At the HSE06 level, the lanthanum cobalt platinum silicide LaCoPtSi2 in P4/nmm, no. 129 (without spin polarization) shows a density of states within about 0.2 eV of the Fermi energy of 0.298 states/eV per atom.
At the r2SCAN level, Ba2Au3In4Ga in P-4m2 (-0.5% biaxial strain in the (100) plane) shows a density of states within about 0.2 eV of the Fermi energy of 0.508 states/eV per atom and an average in-plane stress (σ_xx + σ_yy)/2 (tensile > 0) of -0.495 GPa.